Simulation summary

| Crystal | Space group | System | Method | Remark | Result |
|---|---|---|---|---|---|
| Ca11Al14O32 | C2 | interstitial Cu | DFT-r2SCAN | - | V(host + one Cu atom) − V(host) 0.5 Å³; total magnetic moment of the cell with one extra Cu atom relative to the pristine cell 0.93 μ_B |
| In₄ZrS₈ | R3m | Cu in an interstitial position (Cuᵢ) | r2SCAN+rVV10 | - | V(host + one Cu atom) − V(host) 6.6 Å³; total magnetic moment of the cell with one extra Cu atom relative to the pristine cell 0.00 μ_B |
| Mg2Sc7InTiTe14Se2 | R3m | interstitial Cu | r2SCAN+rVV10 | in a cell of 27 atoms | V(host + one Cu atom) − V(host) 1.3 Å³ |
| ordered Hg₀.₂Cd₀.₈Se | P3m1 | Cu in an interstitial position (Cuᵢ) | r2SCAN+rVV10 | - | V(host + one Cu atom) − V(host) 18.6 Å³; total magnetic moment of the cell with one extra Cu atom relative to the pristine cell 0.00 μ_B |
| Cd₁₉Te₁₅Se₄ | P3 | Cu in an interstitial position (Cuᵢ) | r2SCAN+rVV10 | - | V(host + one Cu atom) − V(host) 27.0 Å³; total magnetic moment of the cell with one extra Cu atom relative to the pristine cell 0.00 μ_B |
| Cd₆SnSe₈ | F4̄3m | Cu in an interstitial position (Cuᵢ) | r2SCAN+rVV10 | - | V(host + one Cu atom) − V(host) 19.1 Å³; total magnetic moment of the cell with one extra Cu atom relative to the pristine cell 0.00 μ_B |
| Mg₅Re₂N₈ | Pm | Cu in an interstitial position (Cuᵢ) | DFT-r2SCAN | with one Mg atom pushed out of its site | V(host + one Cu atom) − V(host) -3.6 Å³ |
| ordered Mg₀.₅Cd₀.₅Te₀.₅Se₀.₅ | R3m | Cu in an interstitial position (Cuᵢ) | r2SCAN+rVV10 | - | V(host + one Cu atom) − V(host) 9.6 Å³; total magnetic moment of the cell with one extra Cu atom relative to the pristine cell 0.00 μ_B |
| Ge₅O(AsO₄)₆ | R3̄ | Cu in an interstitial position (Cuᵢ) | DFT-r2SCAN | - | V(host + one Cu atom) − V(host) 11.7 Å³; total magnetic moment of the cell with one extra Cu atom relative to the pristine cell 0.00 μ_B |